Task: estimate the PBEsol result for a 3-atom Pt cluster on Ru(0001), with a quarter layer of O in hcp hollows (2×2) (lowest form found, unreacted with the surface) (remark: the same calculation in r2SCAN+rVV10 missed its lab check; the program warned about an electronic state).
Answer: average energy per atom needed to remove all atoms of the cluster from the surface to vacuum as free atoms 5.50 eV

Task: estimate the PBEsol result for a 3-atom Sn cluster on TiN(111), with a full layer of NH in the places of the next N (lowest form found, unreacted with the surface) (remark: the same calculation in r2SCAN+rVV10 missed its lab check; the program warned about an electronic state; an idealized termination).
Answer: average energy per atom needed to remove all atoms of the cluster from the surface to vacuum as free atoms 2.33 eV

Task: estimate the PBEsol result for Ta(110)-supported Sn4 cluster (lowest-energy isomer identified, without surface reaction) (remark: the same calculation in r2SCAN+rVV10 missed its lab check; the program warned about an electronic state).
Answer: average energy per atom needed to remove all atoms of the cluster from the surface to vacuum as free atoms 4.71 eV

Task: estimate the PBEsol result for W(110)-supported Sn5 cluster (lowest-energy isomer identified, without surface reaction) (remark: the same calculation in r2SCAN+rVV10 missed its lab check; the program warned about an electronic state).
Answer: average energy per atom needed to remove all atoms of the cluster from the surface to vacuum as free atoms 4.88 eV

Task: estimate the r²SCAN+rVV10 result for 5-atom Pd cluster on CH₃-covered Si(111) with full coverage of one CH₃ on each top-layer Si atom (lowest-energy isomer identified, without surface reaction) (remark: this method missed its lab check; may include a change of the surface itself; rests on an intact structure that is metastable against reacting with the surface).
Answer: average energy per atom needed to remove all atoms of the cluster from the surface to vacuum as free atoms 2.45 eV

Q: What does rev-vdW-DF2 give for a cluster of 4 Pt atoms on the bare (0001) surface of α-Al₂O₃ (lowest-energy isomer identified, without surface reaction) (remark: the same calculation in r2SCAN+rVV10 missed its lab check; the program warned about an electronic state; the flat form isn't level)?
A: The average energy per atom needed to remove all atoms of the cluster from the surface to vacuum as free atoms is 4.07 eV.

Task: estimate the rev-vdW-DF2 result for monolayer MoSe₂ with an adsorbed Ni_5 cluster (lowest-energy isomer identified, without surface reaction) (remark: the same calculation in r2SCAN+rVV10 missed its lab check; rests on an intact structure that is metastable against reacting with the surface; the program warned about an electronic state).
Answer: average energy per atom needed to remove all atoms of the cluster from the surface to vacuum as free atoms 3.12 eV

Task: estimate the rev-vdW-DF2 result for the GaN(10-10)-supported Pt_4 cluster (bare support) (lowest-energy isomer identified, without surface reaction) (remark: the same calculation in r2SCAN+rVV10 missed its lab check; the program warned about an electronic state).
Answer: average energy per atom needed to remove all atoms of the cluster from the surface to vacuum as free atoms 4.70 eV

Q: What does HSE06+D3(BJ)//r²SCAN+rVV10 give for a 2-atom Cu nanocluster on the (100) face of Si₀.₅Ge₀.₅ (2×1 reconstruction, each dimer atom bearing one hydrogen atom) (lowest-energy isomer identified, without surface reaction) (remark: the same calculation in r2SCAN+rVV10 missed its lab check; rests on an intact structure that is metastable against reacting with the surface)?
A: The average energy per atom needed to remove all atoms of the cluster from the surface to vacuum as free atoms is 2.10 eV.

Q: What does HSE06+D3(BJ)//r²SCAN+rVV10 give for a 2-atom Mo cluster on α-cristobalite SiO2(101) with 4.9 NH2 per nm² (lowest form found, unreacted with the surface) (remark: the same calculation in r2SCAN+rVV10 missed its lab check; may include a change of the surface itself; the surface is metastable, as it has a lower form)?
A: The average energy per atom needed to remove all atoms of the cluster from the surface to vacuum as free atoms is 1.93 eV.

Task: estimate the HSE06+D3(BJ)//r²SCAN+rVV10 result for cluster of 2 Ta atoms on freestanding single-layer MoS₂ with one S vacancy per 16 top-layer S sites (lowest-energy isomer identified, without surface reaction) (remark: the same calculation in r2SCAN+rVV10 missed its lab check; rests on an intact structure that is metastable against reacting with the surface; the flat form isn't level).
Answer: average energy per atom needed to remove all atoms of the cluster from the surface to vacuum as free atoms 5.96 eV

Task: estimate the HSE06+D3(BJ)//r²SCAN+rVV10 result for monolayer MoTe₂ with an adsorbed W_6 cluster (lowest-energy isomer identified, without surface reaction) (remark: the same calculation in r2SCAN+rVV10 missed its lab check; rests on an intact structure that is metastable against reacting with the surface).
Answer: average energy per atom needed to remove all atoms of the cluster from the surface to vacuum as free atoms 4.97 eV and E_frag (4 + 2 atoms, fragments adsorbed) 6.15 eV

Task: estimate the PBEsol result for Pt_3/WC(0001)-W (clean surface, W-terminated) (lowest-energy isomer identified, without surface reaction) (remark: the same calculation in r2SCAN+rVV10 missed its lab check; the program warned about an electronic state).
Answer: average energy per atom needed to remove all atoms of the cluster from the surface to vacuum as free atoms 7.06 eV

Q: What does PBEsol give for a 3-atom Nb cluster on monolayer WSe2 (lowest form found, unreacted with the surface) (remark: the same calculation in r2SCAN+rVV10 missed its lab check; the program warned about an electronic state; a cluster changed between flat and heaped in this method)?
A: The average energy per atom needed to remove all atoms of the cluster from the surface to vacuum as free atoms is 4.43 eV.